Simulation summary

formula & system & functional & remark & O K-edge onset energy (σ = 0.25 Mb) [eV] & O K-edge XAS intensity-weighted average energy (IWAE, 528–548 eV) [eV] & location of the 1st of 3 maxima in the O K-edge absorption cross-section [eV] & E_peak (O K-edge XAS, 2nd of 3 peaks) [eV] & O K-edge XAS peak energy E_peak (3rd of 3) [eV] \\
\hline
amorphous InGaZnO4 (cooled at 3 K/ps) & O atom (neighbours Ga at 1.94 Å (which has 5 O), Zn at 2.01 Å (4 O), In at 2.06 Å (4 O); 2.79 Å from the defect) at an O vacancy (charge 0; the missing O was bonded to 1 Ga and 2 Zn; nearest metals Ga at 1.4 Å, Zn at 1.8 Å, Zn at 1.9 Å, Ga at 2.9 Å and Ga at 3.0 Å), 1 eV broadening, energy scale calibrated to ZnO's measured peak & LAK with a full core hole on r²SCAN geometries & such values missed their lab check; a learned potential made the glass & 531.16 & 538.63 & 534.4 & 539.1 & 547.3 \\